Ba5Pt5Zn2 in C2/m by r²SCAN → colour parameter L* 71, redness (a*) 0.00, colour coordinate b* 1, CIE 1976 a,b chroma 1
Sc3Zr3FeSb2 in P-62m by r²SCAN → colour parameter L* 76, redness (a*) 0.00, colour coordinate b* 5, CIE 1976 a,b chroma 5
NbPd9Cu2 in P4/mmm by r²SCAN → colour parameter L* 84, redness (a*) -1, colour coordinate b* 6, CIE 1976 a,b chroma 6
GaHfSe in P4/nmm by r²SCAN → colour parameter L* 67, redness (a*) 6, colour coordinate b* 2, CIE 1976 a,b chroma 6
SnIrSe4 in C2/m by r2SCAN+rVV10 → colour parameter L* 66, redness (a*) -3, colour coordinate b* -6, CIE 1976 a,b chroma 6
ScCu6Si2 in P4/mmm by r²SCAN → colour parameter L* 75, redness (a*) 12, colour coordinate b* 0.00, CIE 1976 a,b chroma 12
Ta2Ni3Ge in P6_3/mmc by r²SCAN → colour parameter L* 78, redness (a*) 2, colour coordinate b* 1, CIE 1976 a,b chroma 3
Co2Si3 in P-3m1 by r²SCAN → colour parameter L* 73, redness (a*) -1, colour coordinate b* 2, CIE 1976 a,b chroma 2
YMg2P2 in P-3m1 by r²SCAN → colour parameter L* 52, redness (a*) 1, colour coordinate b* -17, CIE 1976 a,b chroma 17
Y2PtGa in P21/m by r²SCAN → colour parameter L* 79, redness (a*) -3, colour coordinate b* 13, CIE 1976 a,b chroma 13
Rh3Te2 in Ibam by r²SCAN → colour parameter L* 79, redness (a*) 0.00, colour coordinate b* 0.00, CIE 1976 a,b chroma 0.00
SrPdAg2In in Imm2 by r²SCAN → colour parameter L* 86, redness (a*) 2, colour coordinate b* 10, CIE 1976 a,b chroma 11